Calculated properties

Compound & Space group & Case & Method & Result \\
\hline
Sc$_{4}$InBP$_{6}$ & P3m1 & - & DFT-r2SCAN & ΔH$_{f}$ -0.67 eV/atom \\
Y2GeSnO7 & Cm & -2.25% biaxial strain in the (010) plane, other dimensions held & HSE06@PBE & calculated lowest direct bandgap 5.246 eV \\